Simulation summary

Within r2SCAN+U with independent particles and G0W0's gap, where absorption reaches 1 per μm, kotoite-type nickel orthoborate (at the r2SCAN+U geometry) (remark: by direct transitions alone, 0.13 eV above the indirect gap) is found to have a theoretical optical gap of 4.91 eV.